Relaxed structures from a DFT study of these cases:
- an O vacancy with added F near the interface of Al-doped HfO2/SiO2 on Si(001)
- an O vacancy near the interface of Al-doped HfO2/SiO2 on Si(001)

They can include metastable forms and reference structures, such as a clean host or a free molecule. Learned potentials proposed many of the starting structures, and made any amorphous part.

A periodic cell (Al4FH4Hf30O130Si122, charge -1), relaxed in r2SCAN:
291
Lattice="10.8885 0 0 0 10.8885 0 1.0586 -0.7859 38.2747" pbc="T T T"
O 2.971 2.774 0.133
Si 9.393 9.172 0.28
Si 1.95 1.529 0.389
Si 9.945 4.226 0.45
Si 1.214 6.48 0.507
Si 7.25 6.899 0.547
Si 6.454 0.746 0.554
Si 4.096 3.826 0.646
Si 4.807 9.913 0.625
Si 0.216 2.584 1.654
Si 0.095 8.106 1.729
Si 8.307 10.749 1.688
Si 5.632 2.559 1.841
Si 8.405 5.339 1.833
Si 2.863 5.405 1.821
Si 5.679 8.101 1.812
Si 2.985 10.822 1.771
Si 9.708 1.247 3.017
Si 1.545 9.442 3.046
Si 1.528 3.953 3.131
Si 7.013 3.963 3.128
Si 4.265 6.755 3.129
Si 4.251 1.271 3.244
Si 9.709 6.739 3.196
Si 7.046 9.406 3.201
Si 0.183 -0.089 4.419
Si 2.88 2.64 4.543
Si 8.385 2.605 4.458
Si 0.191 5.337 4.495
Si 5.631 5.352 4.46
Si 2.891 8.101 4.471
Si 5.646 10.776 4.53
Si 8.36 8.058 4.574
Si 7.014 1.271 5.846
Si 4.275 4.008 5.844
Si 1.558 6.709 5.836
Si 9.742 9.451 5.842
Si 1.51 1.255 5.854
Si 9.709 3.979 5.852
Si 6.968 6.691 5.882
Si 4.253 9.429 5.872
Si 2.884 -0.095 7.221
Si 8.365 -0.095 7.198
Si 5.634 2.635 7.19
Si 11.057 2.621 7.225
Si 8.342 5.33 7.227
Si 2.924 5.363 7.201
Si 5.606 8.059 7.235
Si 11.08 8.071 7.189
Si 4.267 1.281 8.559
Si 9.693 1.255 8.581
Si 1.564 3.994 8.552
Si 6.97 3.977 8.583
Si 4.252 6.699 8.602
Si 9.712 6.728 8.563
Si 1.526 9.414 8.576
Si 6.992 9.444 8.561
Si 5.625 -0.082 9.921
Si 11.043 -0.121 9.931
Si 2.913 2.636 9.931
Si 8.311 2.595 9.929
Si 11.105 5.373 9.897
Si 2.88 8.063 9.94
Si 8.339 8.086 9.932
Si 5.619 5.339 9.952
Si 1.545 1.234 11.246
Si 9.722 3.985 11.173
Si 6.956 1.258 11.342
Si 4.269 3.981 11.332
Si 1.546 6.712 11.336
Si 6.967 6.734 11.29
Si 4.252 9.434 11.256
Si 9.674 9.443 11.335
Si 11.036 2.606 12.522
Si 8.395 5.339 12.528
Si 2.906 -0.11 12.624
Si 8.286 -0.107 12.73
Si 5.609 2.622 12.73
Si 2.944 5.366 12.701
Si 5.57 8.095 12.656
Si 11.056 8.086 12.68
Si 1.521 3.93 13.878
Si 9.679 1.326 13.966
Si 7.037 4.06 13.952
Si 9.67 6.698 13.971
Si 1.541 9.444 14.021
Si 4.223 1.228 14.067
Si 4.281 6.728 14.129
Si 6.889 9.424 14.105
Si 11.241 0.167 15.25
Si 10.88 5.09 15.179
Si 6.217 5.855 15.218
Si 7.871 7.594 15.181
Si 2.589 2.39 15.284
Si 8.603 2.956 15.303
Si 3.033 8.274 15.437
Si 5.255 10.518 15.481
O 1.449 1.301 15.738
O 9.749 4.048 15.714
O 4.165 9.364 15.895
H 3.153 3.032 16.496
O 0.814 5.576 16.486
O 10.512 10.435 16.53
H 8.225 7.889 16.588
O 7.979 2.49 16.727
O 6.147 5.327 16.771
O 2.358 7.637 16.784
O 5.721 0.305 16.881
Si 1.223 6.738 17.519
F 1.582 10.283 17.802
O 10.775 7.551 17.893
O 10.087 1.457 17.951
Si 10.997 0.042 18.132
Si 8.598 1.966 18.147
O 4.098 5.082 18.288
Si 5.657 5.497 18.289
Si 6.116 0.155 18.455
O 7.553 0.854 18.665
O 5.877 6.99 18.824
O 6.285 9.482 18.805
O 1.77 6.046 18.876
O 8.362 7.829 18.985
O 10.033 9.86 18.95
Si 9.917 8.271 19.055
O 8.606 3.148 19.274
O 6.409 4.495 19.29
O 0.874 0.744 19.527
O 5.014 0.801 19.457
Si 2.999 5.178 19.457
Si 6.835 8.124 19.457
O 2.525 3.667 19.899
Si 7.62 3.997 20.208
O 10.492 7.862 20.518
O 8.493 5.26 20.797
O 3.632 5.915 20.757
Si 11.201 0.844 20.987
O 9.567 1.043 21.034
O 6.754 8.137 21.072
O 6.902 0.141 21.346
Hf 4.966 0.77 21.431
Si 2.293 3.081 21.386
O 6.936 3.169 21.455
O 0.954 2.196 21.675
Si 8.36 0.453 21.878
O 0.643 10.41 21.906
O 3.545 2.234 21.995
Si 9.075 5.678 22.241
O 1.933 7.95 22.203
O 3.914 10.21 22.159
O 2.103 4.391 22.339
Hf 10.867 8.6 22.259
Hf 2.999 6.371 22.547
Al 7.606 8.489 22.499
O 8.877 9.843 22.522
O 10.626 5.453 22.562
O 8.906 7.274 22.692
O 8.164 1.33 23.256
O 8.159 4.778 23.283
O 5.477 1.448 23.403
Hf 6.87 2.951 23.442
O 4.229 7.621 23.492
Al 0.833 4.524 23.629
Hf 2.914 9.375 23.584
O 6.957 8.954 24.08
O 1.888 5.851 24.317
O 0.791 8.777 24.254
Hf 3.812 2.089 24.432
O 5.124 3.782 24.366
O 2.593 0.376 24.572
O 10.397 3.797 24.641
Hf 8.493 -0.289 24.696
O 10.279 0.569 24.697
O 2.046 3.235 24.701
Hf 5.554 7.906 25.236
Hf 8.742 5.095 25.257
O 6.934 6.168 25.286
Hf 11.221 2.08 25.423
O 7.558 3.397 25.399
O 3.974 9.301 25.387
O 10.194 6.311 25.813
O 7.547 0.817 25.902
O 4.327 6.29 25.881
Hf 11.036 8.171 26.033
O 9.274 9.277 26.035
Hf 2.491 5.239 26.132
Hf 5.695 4.721 26.154
O 4.318 1.446 26.306
Hf 2.976 -0.177 26.652
O 1.554 1.438 26.872
O 3.89 3.994 26.921
O 1.547 6.82 27.022
O 6.307 8.505 27.022
O 1.452 9.35 27.115
Hf 8.07 2.234 27.192
O 10.074 2.254 27.154
O 0.977 4.304 27.197
O 8.668 4.659 27.359
O 6.268 3.227 27.588
O 6.135 5.856 27.903
O 10.019 7.688 27.908
Hf 10.399 5.668 28.01
Hf 8.713 9.268 28.038
O 3.853 9.06 28.21
O 7.959 0.353 28.35
Hf 4.407 2.418 28.281
O 3.153 0.74 28.534
Hf 0.946 2.61 28.498
Hf 5.611 7.677 28.718
Hf 2.054 7.994 28.661
O 3.618 6.611 29.009
O 10.222 10.017 29.052
O 2.742 3.316 29.189
Hf 7.098 4.701 29.198
O 7.967 2.82 29.437
O 7.637 8.253 29.352
O 5.44 0.936 29.482
O 10.792 4.068 29.496
O 11.685 6.56 29.619
O 5.205 3.899 29.816
O 8.919 5.769 29.771
Hf 3.897 -0.551 29.892
Hf 7.409 1.065 30.087
O 1.89 9.487 30.122
Hf 3.572 5.004 30.193
O 11.717 1.506 30.288
O 6.458 6.313 30.461
O 5.066 8.685 30.476
Hf 10.966 -0.417 30.748
Al 8.086 7.095 30.743
Hf 10.928 5.342 31.044
O 8.925 0.186 31.147
O 1.964 4.822 31.47
O 3.822 -0.056 31.787
O 6.566 0.306 31.838
O 4.036 6.13 31.791
Al 1.218 2.208 31.898
O 9.473 6.618 32.044
O 7.492 8.253 32.009
Hf 5.432 7.613 32.246
O 10.112 9.166 32.231
O 10.868 3.458 32.37
O 0.939 7.061 32.538
O 11.47 0.667 32.637
Si 5.148 0.003 32.667
O 2.748 2.467 32.657
Hf 7.987 10.026 32.746
Si 10.386 7.701 32.901
O 7.277 3.446 33.139
Hf 2.556 6.006 33.24
O 6.272 6.053 33.215
O 5.651 9.466 33.247
O 3.517 7.984 33.354
O 5.112 1.375 33.501
O 4.683 3.921 33.523
O 9.16 1.416 33.609
Si 3.939 2.482 33.721
Si 6.183 4.556 33.742
Si 10.693 0.941 34.039
Si 10.948 3.721 34.036
Si 8.291 2.722 34.209
O 1.056 4.925 34.222
O 10.105 7.978 34.495
O 9.411 3.854 34.572
O 3.474 -0.451 34.663
O 7.609 -0.469 34.677
O 11.406 2.259 34.663
Si 3.207 8.845 34.706
O 10.673 -0.351 34.987
O 3.484 5.84 34.996
O 1.626 8.619 34.989
O 3.506 2.11 35.256
O 6.592 4.576 35.293
O 7.479 2.053 35.426
Si 11.015 8.998 35.432
Si 7.07 0.522 35.839
Si 3.873 0.627 35.844
O 4.04 8.205 35.933
O 5.462 0.456 36.155
Si 3.901 6.627 36.321
Si 6.358 4.933 36.824
O 5.298 6.138 36.964
O 10.848 8.883 37.025
O 2.895 0.228 37.092
O 7.841 0.224 37.233
H 10.342 2.895 37.51
O 7.747 5.393 37.475
O 2.786 6.503 37.473
H 5.598 8.816 37.481
O 5.827 3.608 37.556
O 1.231 4.553 38.232
O 9.366 7.214 38.244

A periodic cell (Al4FH4Hf30O130Si122, charge -1), relaxed in HSE06:
291
Lattice="10.8885 0 0 0 10.8885 0 1.0586 -0.7859 38.2747" pbc="T T T"
O 0.21 5.343 0.009
O 8.338 8.01 0.011
O 3 2.801 0.179
Si 9.423 9.184 0.289
Si 1.992 1.549 0.412
Si 9.981 4.233 0.484
Si 1.25 6.488 0.536
Si 6.479 0.751 0.568
Si 7.273 6.913 0.564
Si 4.135 3.845 0.677
Si 4.833 9.922 0.661
Si 0.258 2.596 1.685
Si 0.128 8.124 1.743
Si 8.341 10.762 1.7
Si 8.435 5.354 1.849
Si 5.715 8.116 1.843
Si 3.021 10.845 1.802
Si 5.669 2.567 1.861
Si 2.901 5.421 1.853
Si 9.743 1.258 3.035
Si 7.049 3.976 3.144
Si 1.578 9.46 3.063
Si 1.567 3.969 3.155
Si 4.301 6.771 3.156
Si 9.743 6.757 3.206
Si 7.086 9.425 3.216
Si 4.291 1.288 3.266
Si 0.223 -0.073 4.438
Si 5.688 -0.093 4.543
Si 8.425 2.623 4.471
Si 0.228 5.359 4.506
Si 5.672 5.367 4.477
Si 2.927 8.124 4.487
Si 2.924 2.662 4.561
Si 8.401 8.078 4.585
Si 1.595 6.73 5.845
Si 1.557 1.276 5.866
Si 7.054 1.291 5.856
Si 4.318 4.027 5.861
Si 9.751 4.001 5.861
Si 7.012 6.71 5.891
Si 4.294 9.451 5.881
Si 9.784 9.465 5.857
Si 2.934 -0.069 7.232
Si 8.411 -0.07 7.2
Si 0.217 2.647 7.228
Si 5.679 2.655 7.202
Si 2.965 5.387 7.204
Si 8.389 5.353 7.235
Si 0.233 8.086 7.205
Si 5.651 8.083 7.237
Si 4.318 1.303 8.577
Si 9.745 1.277 8.577
Si 1.608 4.023 8.556
Si 7.022 3.996 8.586
Si 4.295 6.725 8.596
Si 9.756 6.741 8.583
Si 1.568 9.442 8.574
Si 7.039 9.471 8.557
Si 5.696 -0.054 9.931
Si 11.089 -0.094 9.931
Si 8.376 2.618 9.925
Si 2.951 2.664 9.933
Si 5.666 5.364 9.936
Si 11.152 5.384 9.921
Si 2.926 8.095 9.925
Si 8.384 8.121 9.931
Si 1.578 1.267 11.25
Si 9.778 3.979 11.206
Si 4.302 9.461 11.234
Si 7.051 1.282 11.35
Si 4.318 4.01 11.312
Si 1.592 6.759 11.327
Si 7.009 6.763 11.267
Si 9.718 9.478 11.339
Si 8.446 5.381 12.498
Si 2.97 -0.066 12.59
Si 11.077 2.592 12.59
Si 5.607 8.115 12.627
Si 5.687 2.658 12.683
Si 2.989 5.405 12.665
Si 11.096 8.128 12.678
Si 8.373 -0.078 12.777
Si 1.58 3.984 13.856
Si 7.086 4.111 13.905
Si 4.317 1.264 14.004
Si 9.713 6.721 13.955
Si 1.611 9.495 13.99
Si 9.76 1.305 14.127
Si 4.32 6.753 14.098
Si 6.925 9.431 14.071
Si 7.897 7.602 15.146
Si 2.778 2.523 15.218
Si 10.927 5.119 15.17
Si 6.233 5.876 15.196
Si 8.616 3.029 15.291
Si 0.623 0.247 15.352
Si 3.063 8.294 15.396
Si 5.292 10.528 15.428
O 1.672 1.43 15.734
O 9.799 4.076 15.708
O 4.181 9.396 15.841
H 3.391 3.193 16.389
O 0.864 5.618 16.465
H 8.256 7.927 16.541
O 7.851 2.69 16.685
O 6.088 5.374 16.742
O 2.329 7.735 16.746
O 5.743 0.307 16.822
O 11.231 10.45 16.802
Si 1.226 6.8 17.495
O 9.785 1.442 17.806
O 10.748 7.592 17.815
Si 8.366 2.133 18.118
Si 10.543 0.073 18.171
O 4.029 5.097 18.254
Si 5.572 5.545 18.255
Si 6.08 0.092 18.41
O 6.551 9.457 18.587
O 9.533 9.782 18.598
O 7.33 1.072 18.676
O 5.728 7.057 18.763
O 1.768 6.163 18.866
O 8.291 7.547 18.923
Si 9.757 8.213 18.929
O 8.557 3.262 19.254
O 6.366 4.586 19.263
O 0.641 0.373 19.413
O 4.91 0.473 19.408
Si 6.812 8.086 19.37
Si 2.952 5.22 19.455
O 2.439 3.755 19.875
Si 7.554 4.092 20.212
F 2.9 1.482 20.366
O 10.413 8.069 20.386
O 3.631 5.927 20.739
O 8.446 5.332 20.785
Si 11.102 0.722 20.943
O 9.466 0.926 20.9
O 6.707 8.205 20.967
O 6.758 0.239 21.307
Si 2.274 2.912 21.28
Hf 4.725 0.827 21.371
O 6.879 3.268 21.44
O 0.835 2.113 21.501
Si 8.229 0.476 21.816
O 11.441 10.345 21.9
O 1.928 4.316 22.233
Si 8.988 5.771 22.23
O 1.86 7.901 22.159
Hf 10.811 8.496 22.229
O 3.822 10.239 22.203
O 3.494 2.405 22.32
Al 7.475 8.56 22.448
O 10.566 5.69 22.52
Hf 2.935 6.323 22.519
O 8.738 9.894 22.511
O 8.805 7.371 22.603
O 8.175 1.386 23.181
O 8.136 4.848 23.273
O 5.47 1.447 23.359
Hf 6.821 2.938 23.422
Al 0.724 4.618 23.494
O 4.128 7.598 23.474
Hf 2.84 9.348 23.602
O 6.828 8.901 24.036
O 0.721 8.761 24.22
O 1.837 5.826 24.259
Hf 3.793 2.09 24.407
O 5.125 3.755 24.411
O 10.393 3.838 24.538
Hf 8.577 -0.232 24.638
O 2.572 0.365 24.603
O 10.302 0.671 24.688
O 2.101 3.264 24.827
Hf 5.489 7.893 25.222
Hf 8.684 5.1 25.259
O 6.895 6.148 25.304
O 7.565 3.379 25.369
O 3.904 9.264 25.388
Hf 11.226 2.184 25.459
O 7.568 0.812 25.846
O 4.269 6.238 25.837
O 10.16 6.292 25.782
Hf 11.006 8.139 26.022
O 9.271 9.295 25.994
Hf 2.441 5.139 26.076
Hf 5.65 4.72 26.171
O 4.299 1.412 26.357
Hf 2.948 -0.167 26.65
O 1.505 1.415 26.901
O 3.862 3.995 26.969
O 1.485 6.742 27.024
O 6.254 8.475 27.01
O 1.436 9.294 27.096
Hf 8.039 2.215 27.162
O 10.036 2.266 27.157
O 0.918 4.234 27.156
O 8.632 4.667 27.36
O 6.249 3.212 27.579
O 6.095 5.845 27.919
O 9.965 7.671 27.859
Hf 10.388 5.653 27.991
Hf 8.678 9.257 28.001
O 3.825 9.046 28.223
O 7.923 0.339 28.321
Hf 4.384 2.39 28.277
Hf 0.931 2.586 28.521
O 3.105 0.732 28.563
Hf 2.03 7.966 28.636
Hf 5.584 7.667 28.721
O 3.591 6.603 29.029
O 10.17 9.982 29.059
O 2.713 3.304 29.21
Hf 7.081 4.683 29.189
O 7.613 8.243 29.331
O 7.931 2.797 29.436
O 5.41 0.907 29.48
O 10.786 4.073 29.487
O 11.629 6.569 29.606
O 5.193 3.885 29.817
O 8.898 5.754 29.778
Hf 3.853 -0.574 29.893
Hf 7.377 1.039 30.067
O 1.851 9.46 30.109
Hf 3.565 4.987 30.193
O 11.683 1.484 30.308
O 6.439 6.309 30.464
O 5.043 8.671 30.483
Hf 10.929 -0.441 30.743
Al 8.068 7.089 30.722
Hf 10.908 5.346 31.031
O 8.889 0.164 31.148
O 1.943 4.85 31.465
O 3.801 -0.083 31.795
O 6.543 0.302 31.831
O 4.03 6.1 31.81
Al 1.211 2.179 31.912
O 9.466 6.617 32.044
O 7.48 8.234 31.998
Hf 5.431 7.583 32.233
O 10.083 9.162 32.249
O 10.874 3.44 32.376
O 11.466 0.642 32.646
O 0.925 7.069 32.55
Si 5.133 -0.018 32.656
O 2.744 2.468 32.663
Hf 7.953 10.009 32.738
Si 10.37 7.697 32.906
O 7.287 3.43 33.166
Hf 2.537 6.008 33.238
O 6.269 6.028 33.227
O 5.66 9.452 33.232
O 3.52 7.97 33.37
O 5.091 1.341 33.51
O 9.167 1.406 33.626
O 4.701 3.889 33.561
Si 3.936 2.462 33.728
Si 6.193 4.537 33.762
Si 10.697 0.927 34.046
Si 10.956 3.703 34.034
Si 8.305 2.709 34.226
O 1.055 4.911 34.223
O 10.112 7.974 34.507
O 9.427 3.837 34.586
O 3.487 -0.475 34.697
O 7.608 -0.479 34.684
O 11.414 2.243 34.663
Si 3.216 8.824 34.722
O 10.686 -0.358 35.005
O 3.462 5.833 35.007
O 1.635 8.608 35.012
O 3.505 2.089 35.263
O 6.618 4.567 35.312
O 7.502 2.039 35.447
Si 11.024 8.992 35.437
Si 7.083 0.511 35.845
Si 3.893 0.616 35.852
O 4.049 8.188 35.948
O 5.478 0.456 36.171
Si 3.904 6.61 36.321
Si 6.382 4.942 36.834
O 5.304 6.127 36.961
O 10.861 8.881 37.035
O 2.936 0.244 37.126
O 7.846 0.213 37.247
H 10.387 2.898 37.543
O 7.759 5.43 37.491
O 2.815 6.495 37.499
H 5.597 8.811 37.526
O 5.877 3.629 37.602
